First-principles data

We ran rev-vdW-DF2 on N2 adsorbed on Mo(110) already carrying 1.8 CH2CHCHCH2 adsorbates per square nanometre (lateral cell area: 1.12 nm²) (remark: the layer has a lower arrangement that the search missed) and found that its shortest bond from adsorbate N to surface Mo is 2.06 Å and its N-N bond length within the adsorbate is 1.32 Å.